DFT results

At the PET-OMat-S (machine-learned potential) level, TaRuIrCo (Pmmm) (+3.6% uniaxial strain along [010], other dimensions held) shows an energy relative to the unstrained cell of 19.72 meV/atom and a uniaxial stress, positive in tension of 12.10 GPa.

According to PBE0, BC2N (P222_1) ((010) biaxial strain, ε = -2.4%) (remark: doubtful: it includes the strain energy of another functional's geometry) has an energy relative to the unstrained cell of 16.68 meV/atom.

According to DFT-LDA, K2PdCl4 (P4/mmm) (+1.5% biaxial strain in the (001) plane) has an energy relative to the unstrained cell of 0.558 meV/atom and a mean in-plane stress, positive in tension of 0.562 GPa.

At the PET-OMAD-S (machine-learned potential) level, rhombohedral perovskite NbKO3 (-1.6% uniaxial deformation along [11-20]) shows an energy relative to the unstrained cell of 1.505 meV/atom and a uniaxial stress, positive in tension of -2.464 GPa.